rutile SnO2 (space group P42/mnm), Al on Sn's site next to N on O's site, charge +4, C1 symmetry, atom: the defect's N, with 2 O as neighbours by r2SCAN meta-GGA (remark: the defect has a further local mode, which wasn't calculated) → on-site IFC along the stiffest principal axis (rest of the lattice fixed) 49.5 eV/Å², intermediate principal value of the onsite force-constant tensor Φ$_{ii}$ (all other atoms clamped) 46.2 eV/Å², on-site force constant along the softest direction (all other atoms fixed) 6.47 eV/Å²
4H-CSi (space group P6$_3$mc, #186), B-on-C substitution paired with a Cl-on-C substitution, 4H polytype, charge 0, on the C site with 4 Si at 1.88 to 1.90 Å and the C site with 4 Si at 1.89 Å, atom: Si with 2 C at 1.83 to 1.84 Å, 1 B at 1.85 Å and 1 Cl at 2.30 Å, 1.9 Å from the defect by r2SCAN ΔSCF (remark: such values missed their lab check; the frozen core may make Si's shifts 10 to 20% too large; less sure, as charge may have moved towards the hole) → Si 2p binding energy shift with respect to the corresponding site in the pristine bulk 0.01 eV, ΔE$_B$(Si 2p) relative to the perfect-crystal Si site average 0.03 eV, final-state term of the Si 2p CLS (referenced to the equivalent site in the defect-free bulk) -0.19 eV
orthorhombic (Pca2_1) Hf$_{0.5}$Zr$_{0.5}$O$_2$(111) ferroelectric capacitor with Ru(0001) electrodes at zero bias, 6 cation planes thick, ordered alloy, hcp Ru strained to fit the film, abrupt single-domain model, polarization relative to cubic fluorite, W replacing the metal in the top electrode's first plane, P pointing toward the top interface by PBEsol on r2SCAN+rVV10 geometries (remark: the same calculation in HSE06 missed its lab check; the film became distorted at an interface) → electron injection barrier at the electrode from which the polarization points away 1.50 eV, conduction-band offset from the electrode Fermi level (P toward the interface) 1.06 eV, hole barrier Φ$_h$ at the interface with negative bound polarization charge 2.52 eV, p-type Schottky barrier with polarisation pointing towards the interface 2.96 eV
reaction MoOCl$_4$(g) + 2 Al(CH$_3$)$_3$(g) → Mo(s) + 2 Al(CH$_3$)Cl$_2$(g) + CO(g) + 3 CH$_4$(g) by RPBE//rev-vdW-DF2 (remark: this method missed its lab check, putting depositions too far uphill) → electronic contribution to the reaction energy -3.65 eV, reaction free energy at 200 °C with each gas at 1 bar -5.34 eV, reaction free energy at 300 °C with each gas at 1 bar -5.67 eV, reaction free energy at 400 °C with each gas at 1 bar -6.00 eV
GaN, B-on-Ga substitution paired with the Ga self-interstitial, Q = 0, S = 1/2, point group ~Cs by DD-PBE0 on HSE06 geometries → net unpaired spin on all boron atoms combined 0.21 electrons, net unpaired spin on all gallium atoms combined 0.27 electrons, net unpaired spin on all nitrogen atoms combined 0.52 electrons
amorphous In-Ga-Zn oxide (In:Ga:Zn = 2:1:2), Zn atom (bonded to 4 O at 1.92 to 2.08 Å), defect-free, quenched sample 6 by HSE06 on r2SCAN geometries (remark: such values missed their lab check; a learned potential made the glass) → zinc-67 quadrupolar coupling C_Q -19.4 MHz
transition state for diffusion of C into the Al-terminated γ-TiAl(110) surface, indices of the four-atom cell, 1.5 C atoms/nm², between its most stable site on the surface and that up to 2.15 Å deep by rev-vdW-DF2 → maximum relaxation distance of any host atom 0.52 Å, host-lattice distortion energy E$_{dist}$ 1.27 eV
fluorinated α-Al$_2$O$_3$ (0001) surface with an F coverage of 15.3 nm⁻², ligand transfer F* + In(CH3)3 → CH3* + InF(CH3)2, which hands CH3 to a top Al atom (originally bonded to 3 O and 3 F), 1.37 nm² supercell by HSE06-D3(BJ)//r2SCAN+rVV10 (remark: not checked against measurements) → E$_{ads}$ before reaction (negative = bound) -0.55 eV, energy of reaction between the separated reactants and the separated products 1.58 eV, energy of the adsorbed products relative to the separated reactants, before desorption 0.36 eV, E$_{des}$(product) 1.22 eV
RuAl(110) with 1.0 Br per nm² on its terrace, etch step *Ru + *Br → RuBr(g) (the Ru is an adatom, and takes Br from the terrace), 1.00 nm² cell by r2SCAN+rVV10 (remark: r2SCAN+rVV10's magnetism here may be an artefact) → zero-point energy correction to the barrier height 0.00 eV
the aqueous conversion of [Fe(C6H9N3O2)(OH)(H2O)3]²⁺ (octahedral, sextet, ligand bound by 1 carboxyl O and 1 ring N, protonated at amine N and ring N) to [Fe(C6H10N3O2)(OH)2(H2O)3]²⁺ (octahedral, sextet, ligand bound by 1 carboxyl O, protonated at amine N and ring N ×2), balanced by liquid water; ligand, in any protonation state: L-histidinate by ωB97M-V/SMD//B3LYP-D4 with no outer waters (remark: not checked against measurements) → standard Gibbs energy change at 25 °C 6.2 kJ/mol
stepped Rh(211) with an adsorbed layer of atomic N, θ_N = 9.9 atoms/nm² by BEEF-vdW on rescaled rev-vdW-DF2 geometries (remark: the same calculation in rev-vdW-DF2 missed its lab check on pure metals; metastable, as a structure with two adatoms bonded lies lower) → layer adsorption energy per N atom, referenced to NH$_3$(g) minus 3/2 H$_2$(g), exothermic negative 1.06 eV
SiO$_2$/4H-SiC (polar faces, model 4), C atom (bonded to 1 C at 1.65 Å and 3 Si at 1.91 to 1.94 Å; 1.3 Å from the defect's centre; 1.3 Å into the 4H-SiC from the interface at the Si face (0001) of 4H-SiC) at a regular C-C bond with added O (charge 0; 0.5 Å into the 4H-SiC from the interface at the Si face (0001) of 4H-SiC) in a stack by r2SCAN ΔSCF on HSE06 geometries (remark: atoms' shifts narrowly missed their lab check; one small model of the interface; a bond of the stack has broken; the named bond stays whole, and another breaks) → C 1s chemical shift relative to the same atom in the absence of the defect -0.06 eV
reaction TiCpCl3* → Ti(cyclo[CCHCHCHCH])Cl3* + H* on Al-terminated Al3Ti(110) precovered with 7.1 CH3 per nm², supercell area of 1.4 nm² by harmonic transition-state theory on rev-vdW-DF2 (remark: this method missed its lab check on clean surfaces' barriers; an adsorbed state may be short-lived; the layer has a lower arrangement that the search missed; the search may have missed a lower arrangement of the layer; the layer is metastable; may be too fast, as any rise to the separated fragments isn't counted) → log10 k$_f$(200 °C) in s⁻¹ -7.9, log10 k$_f$(300 °C) in s⁻¹ -4.3, log10 k$_f$(400 °C) in s⁻¹ -1.8
a-InGaZnO (In:Ga:Zn = 3:2:1), O atom (bonded to 2 In and 2 Ga; 3.06 Å from the defect) at interstitial H (charge +1; as a hydroxyl; nearest metals Ga at 2.4 Å, In at 2.6 Å, Ga at 2.7 Å, Ga at 3.1 Å and Ga at 3.2 Å) by r2SCAN meta-GGA (remark: not checked against measurements; a learned potential made the glass; includes a lasting rearrangement of the glass; without the cell's charged background, about 0.2 eV higher per unit of positive charge; with the core hole its sign may differ) → initial-state O 1s core-level binding energy shift relative to the O average in the defect-free film 0.77 eV, O 1s binding energy shift without final-state effects, relative to the same atom in the absence of the defect 0.07 eV
the reaction Zr(CH3O)(CH3)* → Zr(CH3)* + CH3O* on Si-terminated ZrSi2(021) (axes c < a < b) by harmonic transition-state theory on optB88-vdW//rev-vdW-DF2 (remark: the same calculation in rev-vdW-DF2 missed its lab check on barriers; the barrier may be too low, as DFT didn't follow the whole path) → log10 k$_f$(200 °C) in s⁻¹ 3.3, log10 k$_f$(300 °C) in s⁻¹ 5.0, log10 k$_f$(400 °C) in s⁻¹ 6.2, log10 of the site-normalized backward rate constant in s⁻¹ at unit coverages, 300 °C 5.5
H_i in a-In-Al-O (In:Al = 2:1), averaged across sites by HSE06 (relaxed in HSE06) (remark: a learned potential made the glass; not checked against measurements; in r2SCAN it would probably ionise first at some sites) → minimum single-hop migration barrier of H among metal sites, q = -1 0.83 eV